Calculated properties

HSE06 hybrid DFT run on h-boron nitride, H_i-V_N associate, at the measured lattice, charge +1, spin 1/2, about Cs symmetry, nucleus: B with 1 H at 1.22 Å and 2 N at 1.42 Å, 2.77 Å from the atom with the most spin (remark: this charge is never the stable one; in a test radical the isotropic part was over 25% off the all-electron value) finished: isotropic hyperfine parameter a for ¹¹B = 84.2 MHz, axial part b of the boron-11 hyperfine tensor (where A∥ = a + 2b) = 9.18 MHz
PBEsol on HSE06 geometries run on quartz (silicon dioxide) (P3_221), Ga_Si-B_Si associate, charge -1, spin 1/2, about C1 symmetry, nucleus: B with 4 O at 1.43 to 1.53 Å, part of the defect, 1.53 Å from the atom with the most spin finished: isotropic hyperfine parameter a for ¹¹B = -15.2 MHz, axial part b of the boron-11 hyperfine tensor (where A∥ = a + 2b) = 2.29 MHz, e²qQ/h for ¹¹B = 0.65 MHz, local spin population from Voronoi analysis = -0.012 electrons
r²SCAN on HSE06 geometries run on 4H-silicon carbide, point defect B_C, 4H polytype, charge +1, spin 1, on the quasi-cubic site of C, about Cs symmetry, nucleus: B with 4 Si at 1.93 to 2.01 Å, part of the defect and with the most spin (remark: the ground state is unsure; in a test radical the isotropic part was over 25% off the all-electron value) finished: isotropic hyperfine parameter a for ¹¹B = 23.5 MHz, axial part b of the boron-11 hyperfine tensor (where A∥ = a + 2b) = -9.21 MHz
HSE06 hybrid DFT run on diamond cubic silicon, B_Si-Al_Si associate, charge -1, spin 1/2, about C3v symmetry, nucleus: B with 3 Si at 2.04 Å and 1 Al at 2.28 Å, part of the defect and with the most spin (remark: probably depends on the cell's size; in a test radical the isotropic part was over 25% off the all-electron value) finished: isotropic hyperfine parameter a for ¹¹B = 17.6 MHz, axial part b of the boron-11 hyperfine tensor (where A∥ = a + 2b) = 15.5 MHz
DD-PBE0 on HSE06 geometries run on zinc-blende SiGe, point defect B_i, an ordered alloy, charge 0, spin 1/2, about Cs symmetry, nucleus: B with 2 Si at 1.95 to 1.96 Å and 1 Ge at 1.98 Å, part of the defect, 1.98 Å from the atom with the most spin (remark: this charge is never the stable one; rough, as it's sensitive to the k-mesh) finished: isotropic hyperfine parameter a for ¹¹B = 0.71 MHz, axial part b of the boron-11 hyperfine tensor (where A∥ = a + 2b) = 1.39 MHz
r²SCAN on HSE06 geometries run on Si2N2O (Cmc21), B on Si's site next to a vacancy of O, charge 0, spin 1/2, about C1 symmetry, nucleus: B with 3 N at 1.47 to 1.48 Å, part of the defect, 3.75 Å from the atom with the most spin (remark: in a test radical the isotropic part was over 25% off the all-electron value) finished: isotropic hyperfine parameter a for ¹¹B = -0.17 MHz, axial part b of the boron-11 hyperfine tensor (where A∥ = a + 2b) = 0.63 MHz
HSE06 hybrid DFT run on wurtzite gallium(III) nitride, N_i-B_Ga associate, charge 0, spin 1/2, about Cs symmetry, nucleus: B with 4 N at 1.50 to 1.65 Å, part of the defect, 1.5 Å from the atom with the most spin (remark: in a test radical the isotropic part was over 25% off the all-electron value) finished: isotropic hyperfine parameter a for ¹¹B = -18.9 MHz, axial part b of the boron-11 hyperfine tensor (where A∥ = a + 2b) = 2.66 MHz
DD-PBE0 on HSE06 geometries run on cubic magnesia (MgO) (Fm-3m), point defect B_Mg, charge 0, spin 1/2, about C3v symmetry, nucleus: B with 3 O at 1.53 Å and 3 Mg at 2.53 Å, part of the defect and with the most spin finished: isotropic hyperfine parameter a for ¹¹B = 682 MHz, axial part b of the boron-11 hyperfine tensor (where A∥ = a + 2b) = 39.1 MHz, e²qQ/h for ¹¹B = -1.62 MHz, local spin population from Voronoi analysis = 0.679 electrons
HSE06 hybrid DFT run on β-Si3N4 (P63/m), B on Si's site next to O on N's site, charge -1, spin 1/2, on the N site with 3 Si at a mean 1.74 Å, about C1 symmetry, nucleus: B with 3 N at 1.52 to 1.55 Å and 1 Si at 2.27 Å, part of the defect and with the most spin (remark: this charge is never the stable one; in a test radical the isotropic part was over 25% off the all-electron value) finished: isotropic hyperfine parameter a for ¹¹B = 78.3 MHz, axial part b of the boron-11 hyperfine tensor (where A∥ = a + 2b) = 37.1 MHz